r²SCAN+D4 run on CuAsO4 (C2/c), neutral Cu vacancy, 36-atom cell, from the pure elements finished: formation enthalpy = 6.60 eV
r²SCAN+SOC run on Nb6PtB7 (P1), close pair (remark: doubtful: it includes the strain energy of another functional's geometry) finished: energy of the pair relative to the two isolated defects = -0.319 eV
PBEsol run on LaNbSi3 (lanthanum niobium silicide) (No. 194), (11-20)-oriented surface, 12.4 Å film finished: workfunction = 4.35 eV
r2SCAN run on Hf2W4Mo2Si15As (No. 38) finished: unit-cell edge length a = 6.504 Å, unit-cell edge length b = 6.498 Å, unit-cell parameter c = 15.99 Å
HSE06 run on Ba8CaSe3Te6 (No. 157) finished: density ρ = 4.944 g/cm3, mean NN distance = 3.339 Å, unit-cell edge length a = 8.365 Å, unit-cell parameter c = 11.87 Å, average distance between Ca and its 6 nearest neighbours = 3.252 Å, average distance between Ba and its 6 nearest neighbours = 3.442 Å
WC run on L10 FeNi, (110)-oriented surface, 8.7 Å film finished: electronic density of states near the Fermi level (within about 0.2 eV) = 0.844 states/eV per atom, spin polarization around the Fermi energy = -61.87 %, largest atomic spin magnetic moment = 2.984 μ_B
rMS-RPBEl run on CdHg5Se2Te4 (No. 8), neutral missing Se atom (next to 4 Hg), 36-atom cell, from the pure elements (remark: doubtful: it includes the strain energy of another functional's geometry) finished: formation enthalpy = 0.88 eV
PBEsol run on RbLaSe2 (rubidium lanthanum selenide) (No. 166), (11-20)-oriented surface, 13.2 Å film finished: electron affinity χ = 2.29 eV
r2SCAN run on NaBa2RuO6 (sodium barium ruthenium oxide), (110)-oriented slab, about 12 Å thick, with S for the outermost O finished: workfunction = 5.05 eV
PBEsol run on Hf2AuSi2 (hafnium gold silicide) (No. 127) finished: electronic density of states near the Fermi level (within about 0.4 eV) = 0.389 states/eV per atom
r2SCAN run on Ti4Nb4Rh (I4/mmm), (110) surface, 13.6 Å film finished: calculated electronic band gap = 0.00 eV
PET-OMat-S (machine-learned potential) run on CdZn4S2Se3 (No. 160) finished: B0 = 57 GPa